DFT results

[RPBE] isolated Ni adatom at the B-type step (triangular microfacet) on Co(0001): distance to the nearest Co atom (at the step's foot) = 2.38 Å, Bader charge (at the step's foot) = -0.10 e, magnitude of its Hirshfeld spin moment (at the step's foot) = 0.88 μB